| Crystal | Space group | System | Theory | Cell volume per atom [Å³ per atom] |
|---|---|---|---|---|
| W2CoAl3 | R-3m | +1.5% biaxial strain in the (0001) plane | PET-OMAD-S (machine-learned potential) | 14 |